First-principles data

RPBE//rev-vdW-DF2 run on the reaction CHNH2* → CHNH* + H* on Pt(111) finished: activation energy from the adsorbed reactant = 1.02 eV
r²SCAN+rVV10//rev-vdW-DF2 run on the reaction BH* → B* + H* on Co(0001) (remark: the same calculation in rev-vdW-DF2 missed its lab check) finished: activation energy from the adsorbed reactant = 0.79 eV
rev-vdW-DF2 run on reaction Ni(Me-amd)* → Ni* + Me-amd* on Al/Ni-terminated NiAl(110), Me-amd: N,N'-dimethylacetamidinate (remark: this method missed its lab check; the saddle has no imaginary mode on a rigid slab) finished: activation energy from the adsorbed reactant = 0.43 eV
optB88-vdW//rev-vdW-DF2 run on the reaction CFCO* → CCO* + F* on Cu(111) (remark: the same calculation in rev-vdW-DF2 missed its lab check) finished: activation energy from the adsorbed reactant = 0.22 eV
RPBE//rev-vdW-DF2 run on BBB* → B2* + B* on the Si-terminated TaSi2(10-12) surface (remark: the surface itself rearranges; the saddle has no imaginary mode on a rigid slab) finished: activation energy from the adsorbed reactant = 0.42 eV
RPBE//rev-vdW-DF2 run on loss of H from the side group of cyclo[C(C(C)(CH3))CCHC(CH3)(O)CHCH]* to the surface, giving cyclo[C(C(C)(CH2))CCHC(CH3)(O)CHCH]* + H*, on Ru(10-11) finished: activation energy from the adsorbed reactant = 0.82 eV
rev-vdW-DF2 run on elementary step TiH(NH2)* → TiH* + NH2* on TiN(100) with mixed N/Ti termination (remark: this method missed its lab check) finished: activation energy from the adsorbed reactant = 1.99 eV
RPBE//rev-vdW-DF2 run on reaction Ir(C2H4)(Cp)* → Ir(Cp)* + C2H4* on Ir(211) finished: activation energy from the adsorbed reactant = 0.35 eV
r²SCAN+rVV10//rev-vdW-DF2 run on the reaction SiCl* → Cl* + Si* on Si-terminated Mo3Si(110) (remark: the same calculation in rev-vdW-DF2 missed its lab check) finished: activation energy from the adsorbed reactant = 0.36 eV
optB88-vdW//rev-vdW-DF2 run on SiBr2I2* → SiBr2I* + I* on the Si-terminated NbSi2(10-12) surface (remark: the same calculation in rev-vdW-DF2 missed its lab check) finished: activation energy from the adsorbed reactant = 0.01 eV, apparent activation energy relative to the gas-phase reactant = -0.83 eV
RPBE//rev-vdW-DF2 run on the reaction Rh(EtCp)(CO)2* → Rh(cyclo[C(CHCH3)CHCHCHCH])(CO)2* + H* on Rh(111) (remark: it probably has a faster way to split) finished: activation energy from the adsorbed reactant = 0.83 eV, apparent activation energy relative to the gas-phase reactant = -0.52 eV
optB88-vdW//rev-vdW-DF2 run on CHNH2_ad → CHNH_ad + H_ad on RhSi(011) (MnP-type, Si-terminated, axes b < a < c) (remark: the same calculation in rev-vdW-DF2 missed its lab check; the barrier may be too low, as DFT didn't follow the whole path) finished: activation energy from the adsorbed reactant = 0.78 eV